crystal, symmetry, case, theory, result, observed
Sn4As3, "R-3m, #166", -, PBE, lattice constant a 4.149 Å; lattice constant c 36.80 Å; density 6.351 g/cm³; mean distance to the nearest neighbour 2.833 Å; shortest distance between two atoms 2.787 Å, "a = 4.09, c = 36.06 Å (laitakarite type)"
ordered Ga0.4Al0.6As, "I-4m2, #119", "(100) surface, slab thickness = 4.1 Å", PBE+D3(BJ), electron affinity 3.52 eV, -
Li4NF, I41/a, "neutral F interstitial, 24-atom cell", HSE06, calculated widest gap near the Fermi level 2.568 eV; calculated gap between filled and empty levels 0.000 eV; net spin moment of the cell 1 μB; largest spin moment on one atom 0.264 μB, -
ordered Hf0.5Ti0.5O2, "P21/c, #14", "(001) surface, slab thickness = 10.4 Å", PBE, electron affinity 3.93 eV, -
2H β-GaSe, -, "2D sheet, 1L", r2SCAN, electron affinity 3.48 eV, GaSe (phase not stated): electron affinity = 3.35 eV
In4P3Sb, Amm2, "neutral In vacancy (next to 3 P and 1 Sb), 32-atom cell, from the pure elements", PBEsol, formation energy 1.84 eV, -
SiC3, R3m, "(11-20) surface, 8.5 Å film", PET-OMat-S (machine-learned potential), surface energy 1.87 J/m², -
Na9Sb2P, "C2/m, #12", "Ge dopant on a Sb site (Ge_Sb), on 1 of 4 sublattice sites", SevenNet-l3i5 (machine-learned potential), substitution energy 1.60 eV, -
cubic BN, -, "(110) surface, slab thickness = 11.5 Å", LDA, electron affinity 4.53 eV, "BN (cubic, F-43m): electron affinity = -0.3 eV"
rhombohedral Bi, "R-3m, #166", "(10-11) surface, slab thickness = 15.1 Å", RPBE, work function 4.14 eV, Bi (R-3m): work function = 4.23 eV (photoelectric)
CaPd2As2, I4/mmm, "(100) surface, 8.7 Å film", PBE, surface energy 0.74 J/m², -
GaAl2, -, "thin film exposing the (001) face, thickness ≈ 9 Å, indexed as {111} in the underlying cubic cell, Cd substituted for the outermost Al", PBE, work function 3.81 eV, -